ωB97M-V/SMD//B3LYP-D4 predicts that the first transition state in the aqueous cleavage of the Si-O bond of SiF3-OSi(OH)3 (a cluster model of SiO2) by HF2⁻ with NH4⁺ (3 further explicit waters, etchant at 1 mol/L, its parts already together, associative path; at this point: Si-F forms and H transfer) has a WBI(Si–O_leaving) of 0.77, an IAO atomic charge at the Si centre of 2.10 e, a leaving O atom charge (IAO) of -1.02 e and a WBI of the forming Si–F bond of 0.17.

r²SCAN predicts that a Ga atom (bonded to 4 O; 3.60 Å from the defect) at interstitial H (charge -1; as a hydroxyl; nearest metals Ga at 2.5 Å, Ga at 2.5 Å, Zn at 2.6 Å, Zn at 2.7 Å and Ga at 3.1 Å) in amorphous Ga-Zn oxide (Ga:Zn = 2:1) (remark: not checked against measurements; a learned potential made the glass; metals trap two of the electrons, and in HSE06 such forms are almost never as stable as charge +1; includes a lasting rearrangement of the glass; without the cell's charged background, about 0.2 eV higher per unit of positive charge; with the core hole its sign may differ) has an initial-state contribution to the Ga 1s binding energy shift from the average over Ga atoms in the defect-free film of -0.02 eV and an initial-state chemical shift of the Ga 1s XPS binding energy from the same atom's defect-free value of -0.09 eV.

ωB97M-V//ωB97X-D3(BJ) predicts that gaseous IMe (name: 1,3-dimethylimidazol-2-ylidene) has a proportion of C 2p character in the vertically ionised molecular orbital of 64 %, a proportion of C 2s character in the vertically ionised molecular orbital of 29 % and a r_rms (ionized orbital, vertical ionization) of 1.3 angstrom.

transition-state theory on HSE06-D3(BJ)//r2SCAN+rVV10 predicts that the reaction O-H* + HfCp(OMe)3 → O-Hf(C5H5)(OMe)2* + MeOH (HfCp(OMe)3 = (cyclopentadienyl)trimethoxohafnium) at a full inhibitor layer of bis(dimethylamino)dimethylsilane (bound by SiMe2(NMe2)2 + H* → SiC4H12N* + C2H7N; 2.1 per nm²) on amorphous SiO2 with 4.1 OH per nm² (1.45 nm² cell, gas at 10 Pa) (remark: not checked against measurements; one patch of a glass that a learned potential made; the slab has a lower form; with estimated vibrations) has a log10 of the site-normalized net reaction rate in s⁻¹ at 150 °C, with competing channels neglected of -6.4, a log10 of the site-normalized net reaction rate in s⁻¹ at 250 °C, with competing channels neglected of -6.3 and a log10 of the site-normalized net reaction rate in s⁻¹ at 350 °C, with competing channels neglected of -6.3.

LAK + Boltzmann transport with a constant relaxation time gives hcp Ca (r2SCAN-relaxed structure) (remark: the same calculation in r2SCAN missed its lab check on Hall coefficients for a constant mean free path; the mean Hall coefficient's sign depends on the scattering that is assumed) an ordinary Hall effect (OHE) coefficient in a weak a-axis magnetic field at 295 K (negative for electrons) of -0.536 ×10⁻¹⁰ m³/C, an ordinary Hall resistivity per unit field ρ_H/B at 295 K for weak B along c (negative for electron-like conduction) of 1.46 ×10⁻¹⁰ m³/C and an ordinary R_H at 295 K (low-field limit, directional average, negative if electron-like) of 0.129 ×10⁻¹⁰ m³/C.

r²SCAN predicts that fluorine trapped by the aluminum vacancy in AlCo (space group Pm-3m) (4 Al and 1 Co neighbouring F, after migration of one Co from its own sublattice to that of Al) (remark: run without spin, though r2SCAN would give the crystal moments; rough, from a coarse k-mesh) has a relaxation volume of 1.0 Å³.

PBE0-D3(BJ) on r2SCAN+rVV10 geometries predicts that one H2O molecule in non-crystalline SiBCN with 8 atom % H (represented by Si28B24N54C8H10) (lowest-energy interstitial site of one cell, centre 1.9 Å from the nearest pristine host atom, shortest contact with the host O···B 1.61 Å) (remark: not checked against measurements; the glass is a bond-switching model; for the intact gas, which may also react with the glass) has an E_sol (vs. free gas, < 0 if bound) of -1.20 eV.

HSE06 (partly with r2SCAN force constants) + T-matrix and Boltzmann transport gives an interstitial Mn atom (Mn_i) in diamond (C) (charge state +1, free-carrier scattering neglected) (remark: the same calculation in r2SCAN missed its lab check on dopants that give free carriers; from a small supercell, whose images affect the defect strongly) a lattice contribution to the thermal conductivity at 300 K with 1 × 10¹⁷ defects per cm³ of 2570 W/m-K, a lattice thermal conductivity at 300 K for a defect concentration of 1 × 10¹⁸ cm⁻³ of 2240 W/m-K, a phonon thermal conductivity at 300 K and a defect density of 1 × 10¹⁹ cm⁻³ of 1220 W/m-K and a κ_latt(300 K) at a defect concentration of 1×10²⁰ cm⁻³ of 354 W/m-K.

r2SCAN+rVV10 gives wurtzite-structure ZnO with 25% of its cation sites occupied by Sr (fully relaxed, single Zn36Sr12O48 SQS) (remark: not checked against measurements) a kt² of 11.7 %.

rev-vdW-DF2 gives the reaction RhO(cod)* → Rh(cod)* + O* on Rh(111) (cod: 1,5-cyclooctadiene) a length of the breaking Rh-O bond in the transition state of 2.25 angstrom, a magnitude of the imaginary frequency at the transition state in the rigid-slab approximation of 52 cm-1, a net Bader charge of the adsorbate at the transition state of -0.37 e and a ZPE(TS) − ZPE(reactant state) of -0.02 eV.

HSE predicts that Al on Pt's site in a stack of monoclinic HfO2(010) between Pt(111) electrodes (topmost electrode plane facing the oxide at interface 1, 1 O + 9 Pt ligands, N_s = 9.4×10¹³ cm⁻²) (remark: one site in one model; run without spin; only its sign was checked against measurements) has a ΔSBH for electrons (positive = increase in effective work function) of -0.03 eV.

ωB97M-V//ωB97X-D3(BJ) predicts that the gas-phase dissociation Ti(NH2)3⁻ → Ti(NH2)2 + NH2⁻ (remark: not checked against measurements; a ground state's spin is unsure; spin-contaminated; more diffuse functions might bind the anion more; the ion is at best metastable) has a D(0 K) of 3.26 eV.